First-principles data

Formula	Symmetry	Case	Functional	Remark	Classical migration barrier in the [100] direction (no zero-point correction) [eV]	ZPE-corrected diffusion barrier along [100] [eV]
zirconium disilicide	Cmcm	Cl diffusing interstitially, at the energy minimum Cl displaces one Si atom and sits on its lattice site	r²SCAN	not checked against measurements; reaching this path from the most stable site may cost more	1.14	1.13